| Crystal | Space group | Case | Functional | Remark | Zr-91 spin-dipolar hyperfine constant A_dip (A∥ = A_iso + 2A_dip) [MHz] |
|---|---|---|---|---|---|
| monoclinic ZrO2 | P2_1/c | missing O atom adjacent to substitutional La on the Zr site, charge -2, spin 1/2, on the O site with 3 Zr at a mean 2.09 Å, about C1 symmetry, nucleus: Zr with 7 O at 2.11 to 2.26 Å, 3.27 Å from the atom with the most spin | PBEsol on HSE06 geometries | hardly checked against measurements for such a metal; the orbital term is left out, and may be large; the isotropic part lacks core polarization | -4.99 |